* HfO2 (P-3m1): HSE06@PBE computed min. direct gap 6.757 eV [experimental value: HfO2 (phase not stated): smallest direct gap 5.9 eV]
* IrCu (11-20) surface (P-6m2), 5.3 Å film: PBEsol average nearest-neighbor distance 2.494 Å, extent of the slab's atomic coordinates along the surface normal 3.796 Å, shortest interatomic contact 2.452 Å